DFT results

Within ωB97M-V//r²SCAN+rVV10, the reaction CH3* + H* → CH4(g) (recombinative desorption) at an atom of a step's edge and a top atom bonded to it (Si-CH3 and C-H) on otherwise H-passivated 4H-SiC(000-1) surface with bilayer-high steps (2.62 nm² surface cell) (remark: r2SCAN+rVV10 missed its lab check on barriers) is found to have an activation energy of 3.61 eV and a backward barrier from the adsorbed products of 1.13 eV.
amorphous HfO$_{2}$ after Cl-for-OH substitution at 0.8 nm⁻², from an initial OH coverage of 6.7 nm⁻² (1.20 nm² surface cell) was studied in r²SCAN+rVV10 (remark: from a provisional projection; one patch of a glass that a learned potential made), where its mean ICOHP in the starting surface of the hafnium–oxygen back bonds that remain intact, surface Hf subsequently bonded to 1 added Cl equals -4.06 eV and its bond-averaged ICOHP for intact back bonds from surface Hf with 1 added Cl to neighboring O, after modification equals -4.23 eV.
An O atom (neighbours Ga at 1.86 Å (which has 4 O), In at 2.09 Å (5 O), In at 2.14 Å (6 O)) in glassy InGaZnO$_{4}$ (quenched structure 8, no defects, broadening of 1 eV, energy axis shifted so the ZnO peak matches experiment) was studied in r²SCAN with a full core hole (remark: such values missed their lab check; a learned potential made the glass), where its rising-edge energy at 0.25 Mb in the O K-edge absorption spectrum equals 531.57 eV, its O K-edge XAS intensity-weighted average energy (IWAE, 528–548 eV) equals 538.60 eV, its X-ray absorption peak energy E$_{p}$ (O K edge, 1st of 4 peaks) equals 533.2 eV, its position of the 2nd of 4 oxygen K-edge absorption peaks equals 538.0 eV, its oxygen K-edge NEXAFS peak position (3rd peak out of 4) equals 541.0 eV and its X-ray absorption peak energy E$_{p}$ (O K edge, 4th of 4 peaks) equals 546.2 eV.
A full inhibitor layer of butanoic acid (bound by nPrCOOH → C4H7O2* + ½ H2) on bare copper(111) (supercell area 1.48 nm², surface density 6.1 molecules per nm²) was studied in r²SCAN+rVV10, where its work function (WF) equals 3.56 eV.
The reaction PH3(g) → PH2* + H* (dissociative adsorption) at the two atoms of one dimer (bare Si and bare Si) on clean Si(001)-(2×1) with one subsurface P atom just below the reaction site (2.36 nm² surface cell) was studied in HSE06-D3(BJ)//r²SCAN+rVV10 (remark: not checked against measurements; its electronic state is in doubt), where its reaction energy ΔE, separated reactants → product equals -2.54 eV.
an isolated pair of neutral Ge and Xe atoms (lowest electronic state found, the interaction energy over the bare nuclei's repulsion) was studied in scalar-relativistic r²SCAN (remark: not checked against measurements), where its screening function φ(2.2 Å) equals 0.000171, its screening function φ(2.4 Å) equals 6.7e-05, its screening function φ(2.6 Å) equals 1.42e-05, its screening function φ(2.8 Å) equals -9.92e-06 and its screening function φ(3 Å) equals -1.87e-05.
Within optB88-vdW//rev-vdW-DF2, cyclo[CH2CH2CH2CHCH] adsorbed on N-terminated ε-TaN(10-11) (remark: the same calculation in rev-vdW-DF2 missed its lab check) is found to have an adsorption energy E$_{ads}$ (negative = bound) of -2.02 eV and a ΔE$_{form}$ (ref. CH$_{4}$(g) and H$_{2}$(g)) of 2.79 eV.
AlMeCl2 adsorbed on Ir(111), with a quarter layer of O in fcc hollows (2×2) (undissociated, 0.98 molecules/nm²) was studied in r²SCAN+rVV10 (remark: at best metastable, as a reacted form is lower in r2SCAN+rVV10), where its closest bonding distance of adsorbate Cl to surface Ir equals 2.43 angstrom, its closest bonding distance of adsorbate Al to surface O equals 1.81 angstrom, its largest change in Al–Cl bond distance upon adsorption equals 0.215 angstrom, its largest change in Al–C bond distance upon adsorption equals 0.005 angstrom and its largest change in C–H bond distance upon adsorption equals 0.004 angstrom.
the 6-cation-layer brookite TiO$_{2}$(100) slab in vacuum (3 adsorbed H$_{2}$O per face per 28 Å² surface unit cell, indices based on a 9.2 × 5.4 × 5.1 Å unit cell) was studied in LDA on r²SCAN+rVV10 geometries (remark: not checked against measurements; these methods wrongly put other TiO2 phases below rutile), where its energy above the bulk rutile polymorph (P42/mnm) plus free H$_{2}$O at 0 K equals -355.3 meV per cation and its bulk energy difference ΔE (parent crystal minus P42/mnm rutile) equals -31.7 meV per cation.
the elementary step CH$_{2}$CCHCCH* + * → CHCCHCCH* + H* on Mo(321) was studied in harmonic transition-state theory on rev-vdW-DF2 (remark: this method missed its lab check on barriers), where its base-10 logarithm of the forward reaction rate constant in s⁻¹ at 200 °C equals 10.0, its base-10 logarithm of the forward reaction rate constant in s⁻¹ at 300 °C equals 10.4, its base-10 logarithm of the forward reaction rate constant in s⁻¹ at 400 °C equals 10.8, its log₁₀(k_−1/s⁻¹), reverse step, per site with θ = 1 for each reacting adsorbate, T = 300 °C equals 5.4 and its base-10 logarithm of the reactive sticking coefficient at 300 °C equals 0.0.
HCOOH(ads) → HCOO(ads) + H(ads) on Rh(111) at a CO precoverage of 9.9 nm⁻² (surface cell area 1.01 nm²) was studied in harmonic transition-state theory on rev-vdW-DF2 (remark: this method missed its lab check on clean surfaces' barriers; the barrier may be too high, as the path starts above the reactants' lowest state), where its base-10 logarithm of the forward reaction rate constant in s⁻¹ at 200 °C equals 4.5, its base-10 logarithm of the forward reaction rate constant in s⁻¹ at 300 °C equals 5.9, its base-10 logarithm of the forward reaction rate constant in s⁻¹ at 400 °C equals 6.9 and its log₁₀(k_−1/s⁻¹), reverse step, per site with θ = 1 for each reacting adsorbate, T = 300 °C equals 8.8.
Within transition-state theory on HSE06-D3(BJ)//r²SCAN+rVV10, tricarbonyl(trimethylenemethane)ruthenium adsorbed on a full inhibitor layer of methanesulfonic acid (bound by MeSO3H + OH* → CH3SO3* + H2O; 3.4 per nm²) on amorphous SiO$_{2}$ film surface with an areal OH density of 4.1/nm² (1.45 nm² supercell, gas pressure 10 Pa) (remark: not checked against measurements; one patch of a glass that a learned potential made; the slab has a lower form; with estimated vibrations) is found to have a log10 of the equilibrium fractional coverage of the molecular (non-dissociated) precursor state at 250 °C, ignoring its reactions of -7.9.
Within ωB97M-V/SMD//B3LYP-D4 with 12 explicit outer waters and a learned potential's vibrations, the aqueous conversion of [Bi(NH3)6(H2O)2]³⁺ (dodecahedral, singlet) to [Bi(NH3)6]³⁺ (octahedral, singlet) (water in the balanced reaction taken as liquid) (remark: not checked against measurements; unsure by about 10 kJ/mol) is found to have a standard free energy change ΔG° at 25 °C of 34.0 kJ mol⁻¹.
Ti(N(CH3)2)2(C2H5)Cl adsorbed on Al-terminated γ-TiAl(110) was studied in RPBE//rev-vdW-DF2 (remark: the same calculation in rev-vdW-DF2 missed its lab check), where its energy of formation from Ti(s), CH$_{4}$(g), NH$_{3}$(g), HCl(g) and H$_{2}$(g) equals 3.93 eV.
Within BEEF-vdW on rescaled rev-vdW-DF2 geometries, Ru in place of one Co atom 0.9 Å below the Co/Si-terminated CoSi(100) surface (remark: the same calculation in rev-vdW-DF2 missed its lab check on pure metals) is found to have an energy of the impurity at this site relative to the same kind of site 4.3 Å deep (negative means more stable here) of -0.36 eV.
Within LDA, wurtzite ZnS doped with 16.7% Ca on the cation sites (fully relaxed, single Zn$_{40}$Ca$_{8}$S$_{48}$ SQS) (remark: not checked against measurements; functionals disagree widely) is found to have a piezoelectric coupling coefficient k$_{t}$^2 of 10.1 %.
A Ga atom (bonded to 4 O and 1 H; to 4 O without the defect; 1.66 Å from the defect) at interstitial H (charge -1; as H on metal; nearest metals Ga at 1.6 Å, Ga at 1.7 Å, Ga at 2.9 Å, Ga at 3.1 Å and Ga at 3.2 Å) in amorphous oxide with a metal composition of In:Ga:Zn = 1:4:1 was studied in r2SCAN (remark: not checked against measurements; a learned potential made the glass; usually not the lowest form at this charge; without the cell's charged background, about 0.2 eV higher per unit of positive charge; with the core hole its sign may differ), where its Ga 1s binding energy shift without final-state effects, relative to the Ga average in the defect-free film equals -0.01 eV and its Ga 1s binding energy shift in the initial-state approximation, relative to the same atom without the defect equals -0.53 eV.
the reaction Me-amd* → CH3NC(CH3)NCH2* + H* on Al/Ir-terminated IrAl(110) (Me-amd: N,N'-dimethylacetamidinate) was studied in optB88-vdW//rev-vdW-DF2 (remark: the same calculation in rev-vdW-DF2 missed its lab check), where its activation energy from the adsorbed reactant equals 0.69 eV.
Within r²SCAN+SOC + a Boltzmann size-effect model, CrB-type ZrAl (Cmcm) (orientation-averaged, single crystal, diffuse surface scattering (p = 0)) (remark: not checked against measurements; its bulk resistivity comes from a calculation that missed its lab check) is found to have a resistivity of a 5 nm wide square wire at 295 K of 72.4 micro-ohm cm, a resistivity of a 10 nm wide square wire at 295 K of 53.8 micro-ohm cm, a resistivity of a 20 nm wide square wire at 295 K of 44.7 micro-ohm cm and a resistivity of a 50 nm wide square wire at 295 K of 39.6 micro-ohm cm.
Within r²SCAN + T-matrix and Boltzmann transport, an In-for-B substitution in zinc blende BP (F-43m) (neutral charge state) (remark: this method missed its lab check) is found to have a concentration of defects at which the phonon thermal conductivity at 300 K falls by 10% of 1.1e+18 per cm³ and a concentration of defects at which the phonon thermal conductivity at 300 K falls by 50% of 2.7e+19 per cm³.
diffusion of the Al vacancy in bulk CsCl-type RuAl was studied in PBEsol (remark: not checked against measurements; not relaxed in its magnetic state), where its activation barrier for migration equals 2.68 eV.
Within LAK on r²SCAN geometries, a Ga atom (with a share of the trapped electrons; neighbours O at 1.89, 1.91 and 1.96 Å; nearest metal Zn at 2.38 Å; 5.68 Å from the defect) at interstitial H (charge -1; as a hydroxyl; nearest metals Zn at 2.4 Å, Ga at 2.5 Å, Zn at 2.5 Å, Zn at 2.5 Å and Ga at 3.0 Å) in amorphous Ga-Zn-O with Ga:Zn = 1:2 (remark: such values missed their lab check; a learned potential made the glass; metals trap two of the electrons, and in HSE06 such forms are almost never as stable as charge +1) is found to have a nuclear quadrupole coupling constant C_Q of ⁷¹Ga of -19.9 MHz and a quadrupolar asymmetry of 0.39.
Within PBE0-D3(BJ)//ωB97X-D3(BJ), gaseous AlFI (name: fluoroiodoaluminium) (remark: not checked against measurements) is found to have a vertical ionization energy of 8.66 eV, an EA_vert of 1.78 eV, an adiabatic electron affinity of 2.31 eV and a first VDE of the corresponding monoanion of 2.72 eV.
the gas-phase reaction LaMe3 → LaMe2 + Me was studied in ωB97M-V//PBE0-D3(BJ) (remark: not checked against measurements), where its bond-breaking enthalpy at 298 K equals 269.5 kJ mol⁻¹, its ΔG$_{r}$ at 298 K and 1 bar equals 228 kJ mol⁻¹, its ΔG$_{r}$ at 500 K and 1 bar equals 198 kJ mol⁻¹ and its ΔG$_{r}$ at 700 K and 1 bar equals 168 kJ mol⁻¹.
Within r²SCAN+rVV10, wurtzite ZnO doped with 25% Be on the cation sites ((0001) film, equibiaxial strain -2%, one SQS realization, cell contents Zn$_{36}$Be$_{12}$O$_{48}$) is found to have a cell volume normalised by the number of cation sites of 20.10 Å³, a unit-cell c/a ratio of 1.674, a mean dimensionless internal parameter, u of 0.3718 and a half the trace of the in-plane stress tensor (tensile positive) of -5.6 GPa.
Within DLPNO-CCSD(T)/CBS//B3LYP-D4 plus ωB97M-V/SMD solvation, the Si–Si bond-breaking reaction of NH$_{4}$⁺/F⁻ with Si(SiH$_{3}$)F$_{2}$-SiH$_{3}$, a cluster model for silicon, in water (explicit solvation by 3 extra waters, 1 molar etchant in preassociated form, associative channel) (remark: this method missed its lab check; no saddle was found, so a constrained structure stands in for it) is found to have a Gibbs free energy of the first transition state (Si-F bond formation) relative to the separated reactants at 25 °C of 30.2 kJ mol⁻¹.
Within r²SCAN+rVV10, layered hexagonal (held flat) Al0.75Sc0.25N with Zn on 8.33% of the cation sites and O on 8.33% of the anion sites (stress-free, one quasi-random Al32Sc12Zn4N44O4 cell) (remark: not checked against measurements) is found to have an a-axis length of 3.398 angstrom and a c of 4.290 angstrom.
Within PBEsol + transition-state theory with r²SCAN vibrations, Zr$_{4}$Al$_{3}$ (P6/mmm) (off-stoichiometric, +0.2 at.% Al) (remark: the same calculation in r2SCAN missed its lab check on diffusion in compounds; leaves out a mechanism that could be faster; a lower path may exist) is found to have an activation energy for net-transport (non-tracer) diffusion of Zr along the c axis at 300 °C of 1.90 eV, a log₁₀(D$_{c}$ / cm² s⁻¹) for net Zr transport at 100 °C (non-tracer) of -29.0, a log₁₀(D$_{c}$ / cm² s⁻¹) for net Zr transport at 300 °C (non-tracer) of -20.0 and a log₁₀(D$_{c}$ / cm² s⁻¹) for net Zr transport at 400 °C (non-tracer) of -17.5.
gaseous PtCl3⁻ (singlet, anion of: platinum trichloride) was studied in r²SCAN-D4//ωB97X-D3(BJ), where its triplet energy relative to the singlet (without ZPE) equals 0.29 eV.
Zr-alloyed SrTiO$_{3}$ perovskite with 5 Zr on the Ti sublattice per 8 formula units (single stress-free SQS cell, P1, axes a$_{pc}$ ≤ b$_{pc}$ ≤ c$_{pc}$) was studied in LDA (remark: the same calculation in PBEsol on the r2SCAN+rVV10 structure missed its lab check), where its aa component of the electronic dielectric tensor equals 5.04, its clamped-ion permittivity along the b axis equals 5.06 and its clamped-ion dielectric constant in the c direction equals 5.16.
Within r2SCAN, an O atom (bonded to 3 In and 1 Zn; 3.00 Å from the defect) at an O vacancy holding two H (charge 0; as two H on metals; the missing O was bonded to 3 In and 1 Zn; nearest metals Zn at 1.9 Å, In at 2.1 Å, In at 2.2 Å, In at 2.7 Å and Zn at 3.2 Å) in amorphous In-Zn-O with In:Zn = 1:1 (remark: not checked against measurements; a learned potential made the glass; with the core hole its sign may differ) is found to have an O 1s binding energy shift without final-state effects, relative to the O average in the defect-free film of 0.16 eV and an O 1s binding energy shift in the initial-state approximation, relative to the same atom without the defect of 0.17 eV.
(benzene)(1,3-cyclohexadiene)ruthenium adsorbed on Co(0001), with a full layer of H in fcc hollows (undissociated, 1.19 molecules/nm²) was studied in rev-vdW-DF2 (remark: not checked against measurements), where its adsorption energy (negative if bound) equals -0.61 eV.